We ran GGA-PBEsol on Zn4P2BrCl (I-4) and found that its mean electron mass is 0.17 m_e.

When Na4Ba4Se3SF4 (I4mm) is calculated with r2SCAN meta-GGA, the mean electron mass is 0.37 m_e.

When Na3AgAl2B2S8 (C2) is calculated with GGA-PBEsol, the mean electron mass is 0.29 m_e.

When a sheet of ScSiSe3 (R-3) (1 layer) is calculated with r2SCAN+D3(BJ), the mean electron mass is 0.61 m_e.

We ran GGA-PBEsol on MgCdZnSeS2 (C2) and found that its mean electron mass is 0.16 m_e.

When ordered Ag2Al0.5Ga0.5BS4 (C2) is calculated with GGA-PBEsol (remark: doubtful: it relaxed to a cell whose proportions differ from the given one's by over 8%), the mean electron mass is 0.21 m_e.

We ran HSE03 on Mo2MgCaO8 (P422) and found that its mean electron mass is 1.78 m_e.

When Mo2Nb2O11 (R-3m) is calculated with GGA-PBEsol, the mean electron mass is 0.62 m_e.

When SnZrHf4N8 (Amm2) is calculated with r2SCAN meta-GGA, the mean electron mass is 0.43 m_e.

We ran HISS on Ag3Na9Sb4O16 (P2) and found that its mean electron mass is 0.40 m_e.

When ordered In0.5Al0.5P0.5Sb0.5 (Cc) is calculated with GGA-PBEsol, the mean electron mass is 0.08 m_e.

We ran r2SCAN+rVV10 on TaYO4 (Pmn21) (remark: doubtful) and found that its mean electron mass is 3.31 m_e.